bixbyite indium(III) oxide, nearest-neighbor Mo_In–Si_In pair, charge +2, spin 1, on the In site with 6 O at a mean 2.19 Å and the In site with 6 O at a mean 2.19 Å, about C1 symmetry, nucleus: In with 6 O at 2.13 to 2.29 Å, 3.34 Å from the atom with the most spin
functional: r2SCAN on HSE06 geometries
remark: the isotropic part lacks core polarization
isotropic part of the ¹¹⁵In hyperfine interaction: 164 MHz
¹¹⁵In dipolar hyperfine coupling T (A∥ = A_iso + 2T): 2.30 MHz

indium(III) phosphide, point defect As_In, charge +1, spin 1/2, about Td symmetry, nucleus: In with 4 P at 2.55 to 2.56 Å, 6.47 Å from the atom with the most spin, mean of 12 alike
functional: DD-PBE0 on HSE06 geometries
remark: the isotropic part lacks core polarization
isotropic part of the ¹¹⁵In hyperfine interaction: -2.33 MHz
¹¹⁵In dipolar hyperfine coupling T (A∥ = A_iso + 2T): -0.14 MHz